First-principles data

Task: estimate the DFT (LDA) result for SnS-type Janus monolayer SnSiTe2 having Si–Te atoms on the top face and Sn–Te atoms on the bottom face (geometry optimization started from a polar phase) (remark: not checked against measurements; another form is lower than the polar one).
Answer: effective charge of a metal atom over its polar displacement 6.8 e